Calculated properties

Y$_{2}$Cu$_{7}$In$_{3}$ [No. 10]
functional: r2SCAN
unscreened Drude ħω_p: 4.98 eV
minimum unscreened plasma energy over polarizations: 4.46 eV
lowest-energy plasmon: 12.55 eV
localised surface plasmon Q factor (−ε$_{1}$/ε$_{2}$) for 633 nm light: 0.59
opaque-surface solar absorptance α$_{sol}$: 34 %
visible light transmittance of a 10 nm film: 40 %

CaMgSn$_{5}$ [No. 65]
functional: r2SCAN
unscreened Drude ħω_p: 5.90 eV
minimum unscreened plasma energy over polarizations: 4.77 eV
lowest-energy plasmon: 12.97 eV
localised surface plasmon Q factor (−ε$_{1}$/ε$_{2}$) for 633 nm light: 0.88
opaque-surface solar absorptance α$_{sol}$: 23 %
visible light transmittance of a 10 nm film: 16 %

NiAsP [No. 198]
functional: r2SCAN
unscreened Drude ħω_p: 1.64 eV
lowest-energy plasmon: 21.10 eV
opaque-surface solar absorptance α$_{sol}$: 43 %
visible light transmittance of a 10 nm film: 10 %
⟨ε$_{2}$^inter⟩ (800–2500 nm): 19

Ba2AgZn [Amm2]
functional: r2SCAN
unscreened Drude ħω_p: 3.17 eV
minimum unscreened plasma energy over polarizations: 2.47 eV
lowest-energy plasmon: 7.48 eV
localised surface plasmon Q factor (−ε$_{1}$/ε$_{2}$) for 633 nm light: 1.0
opaque-surface solar absorptance α$_{sol}$: 37 %
visible light transmittance of a 10 nm film: 51 %

Y$_{3}$ScZn$_{4}$ [No. 166]
functional: r2SCAN
unscreened Drude ħω_p: 3.91 eV
minimum unscreened plasma energy over polarizations: 3.82 eV
lowest-energy plasmon: 12.94 eV
opaque-surface solar absorptance α$_{sol}$: 48 %
visible light transmittance of a 10 nm film: 28 %
width of the hyperbolic frequency range: 0.00 eV

Ca3Ni2Cu2As4 [P-3m1]
functional: r2SCAN
unscreened Drude ħω_p: 3.19 eV
minimum unscreened plasma energy over polarizations: 0.46 eV
lowest-energy plasmon: 15.06 eV
opaque-surface solar absorptance α$_{sol}$: 57 %
visible light transmittance of a 10 nm film: 48 %
width of the hyperbolic frequency range: 0.47 eV

TiW [Pmmn]
functional: r2SCAN
unscreened Drude ħω_p: 4.77 eV
minimum unscreened plasma energy over polarizations: 3.04 eV
lowest-energy plasmon: 15.46 eV
localised surface plasmon Q factor (−ε$_{1}$/ε$_{2}$) for 633 nm light: 0.01
opaque-surface solar absorptance α$_{sol}$: 38 %
visible light transmittance of a 10 nm film: 19 %

CrCo$_{2}$GaC [No. 123]
functional: r2SCAN
unscreened Drude ħω_p: 3.53 eV
minimum unscreened plasma energy over polarizations: 3.09 eV
lowest-energy plasmon: 17.37 eV
opaque-surface solar absorptance α$_{sol}$: 51 %
visible light transmittance of a 10 nm film: 28 %
width of the hyperbolic frequency range: 0.00 eV

CaY$_{3}$Mg$_{8}$ [No. 156]
functional: r2SCAN
unscreened Drude ħω_p: 2.87 eV
minimum unscreened plasma energy over polarizations: 2.47 eV
lowest-energy plasmon: 10.89 eV
localised surface plasmon Q factor (−ε$_{1}$/ε$_{2}$) for 633 nm light: 0.80
opaque-surface solar absorptance α$_{sol}$: 31 %
visible light transmittance of a 10 nm film: 40 %

LaIrSi [No. 14]
functional: r2SCAN
unscreened Drude ħω_p: 2.30 eV
minimum unscreened plasma energy over polarizations: 2.10 eV
lowest-energy plasmon: 14.25 eV
opaque-surface solar absorptance α$_{sol}$: 51 %
visible light transmittance of a 10 nm film: 25 %
width of the hyperbolic frequency range: 0.00 eV

AgGa$_{6}$Sn [No. 2]
functional: r2SCAN
unscreened Drude ħω_p: 8.50 eV
minimum unscreened plasma energy over polarizations: 7.49 eV
lowest-energy plasmon: 12.95 eV
localised surface plasmon Q factor (−ε$_{1}$/ε$_{2}$) for 633 nm light: 0.92
opaque-surface solar absorptance α$_{sol}$: 16 %
visible light transmittance of a 10 nm film: 10 %

PtZnAl4 [I41/amd]
functional: r2SCAN
unscreened Drude ħω_p: 6.91 eV
minimum unscreened plasma energy over polarizations: 6.83 eV
lowest-energy plasmon: 16.36 eV
localised surface plasmon Q factor (−ε$_{1}$/ε$_{2}$) for 633 nm light: 0.30
opaque-surface solar absorptance α$_{sol}$: 32 %
visible light transmittance of a 10 nm film: 45 %

Ir$_{2}$CoGa [No. 123]
functional: r2SCAN
unscreened Drude ħω_p: 4.72 eV
minimum unscreened plasma energy over polarizations: 4.17 eV
lowest-energy plasmon: 20.99 eV
opaque-surface solar absorptance α$_{sol}$: 44 %
visible light transmittance of a 10 nm film: 17 %
width of the hyperbolic frequency range: 0.00 eV

ordered Ta$_{2}$W$_{0.5}$Mo$_{0.5}$ [No. 123]
functional: r2SCAN
unscreened Drude ħω_p: 6.69 eV
minimum unscreened plasma energy over polarizations: 5.12 eV
lowest-energy plasmon: 23.24 eV
opaque-surface solar absorptance α$_{sol}$: 37 %
visible light transmittance of a 10 nm film: 22 %
width of the hyperbolic frequency range: 0.00 eV

Ni$_{6}$GaAs [No. 123]
functional: r2SCAN
unscreened Drude ħω_p: 2.14 eV
minimum unscreened plasma energy over polarizations: 2.08 eV
lowest-energy plasmon: 18.48 eV
localised surface plasmon Q factor (−ε$_{1}$/ε$_{2}$) for 633 nm light: 0.55
opaque-surface solar absorptance α$_{sol}$: 33 %
visible light transmittance of a 10 nm film: 19 %

LaYCo$_{4}$B$_{4}$ [No. 123]
functional: r2SCAN
unscreened Drude ħω_p: 3.37 eV
minimum unscreened plasma energy over polarizations: 3.16 eV
lowest-energy plasmon: 14.24 eV
opaque-surface solar absorptance α$_{sol}$: 47 %
visible light transmittance of a 10 nm film: 30 %
width of the hyperbolic frequency range: 0.00 eV

La$_{4}$As$_{3}$ [No. 220]
functional: r²SCAN+rVV10
unscreened Drude ħω_p: 2.19 eV
opaque-surface solar absorptance α$_{sol}$: 57 %
visible light transmittance of a 10 nm film: 53 %
⟨ε$_{2}$^inter⟩ (800–2500 nm): 19

SmGaSb2 [C2221]
functional: r²SCAN+rVV10
unscreened Drude ħω_p: 3.42 eV
minimum unscreened plasma energy over polarizations: 1.17 eV
lowest-energy plasmon: 15.03 eV
opaque-surface solar absorptance α$_{sol}$: 46 %
visible light transmittance of a 10 nm film: 23 %
width of the hyperbolic frequency range: 0.28 eV

NaPd$_{5}$As$_{2}$ [No. 71]
functional: r2SCAN
unscreened Drude ħω_p: 3.61 eV
minimum unscreened plasma energy over polarizations: 2.90 eV
lowest-energy plasmon: 14.60 eV
localised surface plasmon Q factor (−ε$_{1}$/ε$_{2}$) for 633 nm light: 0.24
opaque-surface solar absorptance α$_{sol}$: 42 %
visible light transmittance of a 10 nm film: 32 %

η-Ti$_{4}$Ni$_{2}$N
functional: r2SCAN
unscreened Drude ħω_p: 1.78 eV
lowest-energy plasmon: 14.88 eV
opaque-surface solar absorptance α$_{sol}$: 46 %
visible light transmittance of a 10 nm film: 23 %
⟨ε$_{2}$^inter⟩ (800–2500 nm): 39

NbMoPd$_{4}$ [No. 47]
functional: r2SCAN
unscreened Drude ħω_p: 5.59 eV
minimum unscreened plasma energy over polarizations: 3.96 eV
lowest-energy plasmon: 10.54 eV
opaque-surface solar absorptance α$_{sol}$: 37 %
visible light transmittance of a 10 nm film: 17 %
width of the hyperbolic frequency range: 0.00 eV

PrCu2Ge2 [I4/mmm]
functional: r2SCAN
unscreened Drude ħω_p: 5.21 eV
minimum unscreened plasma energy over polarizations: 5.14 eV
lowest-energy plasmon: 15.20 eV
localised surface plasmon Q factor (−ε$_{1}$/ε$_{2}$) for 633 nm light: 0.03
opaque-surface solar absorptance α$_{sol}$: 45 %
visible light transmittance of a 10 nm film: 29 %

Dy$_{2}$Ru$_{3}$Ge$_{5}$ [No. 72]
functional: r2SCAN
unscreened Drude ħω_p: 1.56 eV
minimum unscreened plasma energy over polarizations: 0.86 eV
lowest-energy plasmon: 18.51 eV
opaque-surface solar absorptance α$_{sol}$: 52 %
visible light transmittance of a 10 nm film: 26 %
width of the hyperbolic frequency range: 0.00 eV

La$_{2}$Mg$_{3}$Ru$_{2}$ [No. 12]
functional: r2SCAN
unscreened Drude ħω_p: 2.78 eV
minimum unscreened plasma energy over polarizations: 2.27 eV
lowest-energy plasmon: 11.35 eV
localised surface plasmon Q factor (−ε$_{1}$/ε$_{2}$) for 633 nm light: 0.06
opaque-surface solar absorptance α$_{sol}$: 40 %
visible light transmittance of a 10 nm film: 20 %

VPt8 [I4/mmm]
functional: r2SCAN
unscreened Drude ħω_p: 5.39 eV
minimum unscreened plasma energy over polarizations: 5.30 eV
localised surface plasmon Q factor (−ε$_{1}$/ε$_{2}$) for 633 nm light: 0.85
opaque-surface solar absorptance α$_{sol}$: 24 %
visible light transmittance of a 10 nm film: 12 %
width of the hyperbolic frequency range: 0.00 eV

La2AuO4 [I4/mmm]
functional: r2SCAN
unscreened Drude ħω_p: 3.91 eV
minimum unscreened plasma energy over polarizations: 0.02 eV
lowest-energy plasmon: 2.00 eV
interband absorption edge: 3.01 eV
spectral width of the transmission window above the plasmon: 1.01 eV
opaque-surface solar absorptance α$_{sol}$: 57 %

BaMgAu$_{2}$In [No. 119]
functional: r2SCAN
unscreened Drude ħω_p: 4.79 eV
minimum unscreened plasma energy over polarizations: 4.00 eV
lowest-energy plasmon: 8.09 eV
localised surface plasmon Q factor (−ε$_{1}$/ε$_{2}$) for 633 nm light: 1.2
opaque-surface solar absorptance α$_{sol}$: 33 %
visible light transmittance of a 10 nm film: 42 %

MnPd$_{2}$Ag [No. 123]
functional: r2SCAN
unscreened Drude ħω_p: 4.07 eV
localised surface plasmon Q factor (−ε$_{1}$/ε$_{2}$) for 633 nm light: 0.21
opaque-surface solar absorptance α$_{sol}$: 37 %
visible light transmittance of a 10 nm film: 18 %
width of the hyperbolic frequency range: 0.00 eV
⟨ε$_{2}$^inter⟩ (800–2500 nm): 44

La$_{6}$IrPd$_{5}$ [No. 71]
functional: r2SCAN
unscreened Drude ħω_p: 4.48 eV
minimum unscreened plasma energy over polarizations: 4.15 eV
lowest-energy plasmon: 10.85 eV
opaque-surface solar absorptance α$_{sol}$: 46 %
visible light transmittance of a 10 nm film: 24 %
width of the hyperbolic frequency range: 0.00 eV

Y3Pt2 [P4/mbm]
functional: r2SCAN
unscreened Drude ħω_p: 2.34 eV
minimum unscreened plasma energy over polarizations: 2.10 eV
lowest-energy plasmon: 11.53 eV
localised surface plasmon Q factor (−ε$_{1}$/ε$_{2}$) for 633 nm light: 0.38
opaque-surface solar absorptance α$_{sol}$: 41 %
visible light transmittance of a 10 nm film: 33 %

TaWB$_{2}$ [No. 38]
functional: r2SCAN
unscreened Drude ħω_p: 6.38 eV
minimum unscreened plasma energy over polarizations: 5.57 eV
localised surface plasmon Q factor (−ε$_{1}$/ε$_{2}$) for 633 nm light: 0.20
opaque-surface solar absorptance α$_{sol}$: 38 %
visible light transmittance of a 10 nm film: 27 %
width of the hyperbolic frequency range: 0.00 eV

Hf8In [I4/mmm]
functional: r2SCAN
unscreened Drude ħω_p: 2.73 eV
lowest-energy plasmon: 16.66 eV
localised surface plasmon Q factor (−ε$_{1}$/ε$_{2}$) for 633 nm light: 0.18
opaque-surface solar absorptance α$_{sol}$: 40 %
visible light transmittance of a 10 nm film: 25 %
width of the hyperbolic frequency range: 0.00 eV